With r2SCAN+rVV10, we obtain for a freestanding GaN thin film with (100) surfaces and 8 cation layers derived from the Fm-3m rocksalt structure (2×2 cell, with 3 H2O taken up on each face per 36 Å² cell) (remark: not checked against measurements) a bulk energy of the source polymorph relative to wurtzite (P63mc) of 867.8 meV per cation.
Calculations on a freestanding AlN thin film with (100) surfaces and 8 cation layers derived from the Fm-3m rocksalt structure (2×2 cell, with 2 H2O taken up on each face per 32 Å² cell) with r2SCAN+rVV10 (remark: not checked against measurements) yield a bulk energy of the source polymorph relative to wurtzite (P63mc) of 289.1 meV per cation.